Computed values

Calculations on Cr2 F5 (space group C2/c) (-2.25% uniaxial strain along [010]) with revPBE yield a net magnetization of 1.0 μB/atom.

With PBE+U, we obtain for Na2CdFeF7 (space group Imma) a net magnetization of 0.0 μB/atom.

With DFT-r2SCAN, we obtain for Cu2Sc3GaO8 (space group R-3m) (+3% biaxial strain in the (11-20) plane, other dimensions held) a net magnetization of 0.1 μB/atom.

Calculations on Co1 Ni2 Ru1 Si4 (space group Pm) with TPSS yield a net magnetization of 0.0 μB/atom.

Calculations on Fe4CoPt3 (space group I4/mmm) (-1.2% biaxial strain in the (001) plane) with DFT-PBE yield a net magnetization of 1.7 μB/atom.

With DFT-PBE, we obtain for Al2 Co1 Cu1 (space group P4/mmm) (+1.5% uniaxial strain along [100]) a net magnetization of 0.1 μB/atom.

With DFT-PBE, we obtain for B1 Fe1 (space group Pnma) (-1.5% biaxial strain in the (001) plane) a net magnetization of 0.6 μB/atom. Measurements on unstrained B1 Fe1 (B1 Fe1 type, Pnma) find a saturation moment per atom of 0.56 μB (bulk magnetic measurements).

With DFT-PBE, we obtain for Fe4 Pb4 Sr3 (space group Immm) a net magnetization of 1.0 μB/atom.